{"formula": "amorphous InZnO_x (In/Zn = 1/3)", "case": "O atom (bonded to 1 In and 3 Zn; 3.85 Å from the defect) at interstitial H (charge -1; as a hydroxyl; nearest metals Zn at 2.4 Å, Zn at 2.5 Å, Zn at 2.6 Å, Zn at 2.6 Å and Zn at 2.7 Å)", "xc": "DFT-r2SCAN", "remark": "such values missed their lab check; a learned potential made the glass; it may ionize in a larger cell; metals trap two of the electrons, and in HSE06 such forms are almost never as stable as charge +1", "C_Q(¹⁷O) [MHz]": -2.11, "EFG asymmetry parameter η": 0.75}
{"formula": "isolated Al adatom on the clean p(2×2) buckled-dimer Ge(100) surface", "case": "unreacted with the surface", "xc": "rev-vdW-DF2", "remark": "the same calculation in r2SCAN+rVV10 missed its lab check", "single-atom adsorption strength relative to the gas-phase atom (higher = more strongly bound) [eV]": 2.63}
{"formula": "amorphous indium gallium zinc oxide with an atomic ratio of In:Ga:Zn = 1:2:1", "case": "Zn atom (bonded to 4 O; 2.70 Å from the defect) at an O vacancy (charge +2; the missing O was bonded to 3 Ga; nearest metals Ga at 2.0 Å, Ga at 2.1 Å, Ga at 2.2 Å, Zn at 2.7 Å and Zn at 3.1 Å)", "xc": "LAK on r²SCAN geometries", "remark": "such values missed their lab check; a learned potential made the glass", "C_Q(⁶⁷Zn) [MHz]": 35.9}
{"formula": "amorphous SiO2 surface bearing 4.1 OH groups per nm²", "case": "benzoic acid adsorbed, 1.45 nm² cell", "xc": "transition-state theory on HSE06-D3(BJ)//r²SCAN+rVV10", "remark": "not checked against measurements; one patch of a glass that a learned potential made; the slab has a lower form", "Arrhenius desorption activation energy of the intact molecule at 250 °C [eV]": 1.44, "log10 of the rate coefficient for molecular desorption in s⁻¹ at 150 °C": 2.1, "log10 of the rate coefficient for molecular desorption in s⁻¹ at 250 °C": 5.4, "log10 of the rate coefficient for molecular desorption in s⁻¹ at 350 °C": 7.6, "log10 of the rate coefficient for molecular desorption in s⁻¹ at 450 °C": 9.2}
{"formula": "single Rh atom on freestanding 1T-PtSe2 monolayer with one Se vacancy in the top Se layer", "case": "where it lands from above, in a periodic sheet of 47 atoms", "xc": "r²SCAN+rVV10", "E_HOMO vs. vacuum level on the side with the atom [eV]": -5.79, "energy of the lowest unoccupied state referenced to the atom-side vacuum level [eV]": -4.93}
{"formula": "an isolated pair of neutral Ne and Pd atoms", "case": "lowest electronic state found, relative to the separate atoms", "xc": "scalar-relativistic LDA", "remark": "not checked against measurements", "pair interaction energy at an interatomic distance of 1.1 Å [eV]": 43.76, "pair interaction energy at an interatomic distance of 1.2 Å [eV]": 27.02, "pair interaction energy at an interatomic distance of 1.3 Å [eV]": 16.52, "pair interaction energy at an interatomic distance of 1.4 Å [eV]": 9.993, "pair interaction energy at an interatomic distance of 1.5 Å [eV]": 5.978, "pair interaction energy at an interatomic distance of 1.6 Å [eV]": 3.528}
{"formula": "CH3F adsorbed on Al/Ni-terminated NiAl(110)", "xc": "rev-vdW-DF2", "d_min(F–Al), adsorbate F to surface Al [Å]": 2.33, "max. C-H bond length (adsorbate) [Å]": 1.10, "intra-adsorbate C–F bond length [Å]": 1.43}
{"formula": "removal of one neutral oxygen atom from SeO(OH)2⁺ in vacuum to leave Se(OH)2⁺", "xc": "ωB97M-V//ωB97X-D3(BJ)", "remark": "not checked against measurements", "energy change on dissociation at 0 K [eV]": 2.29}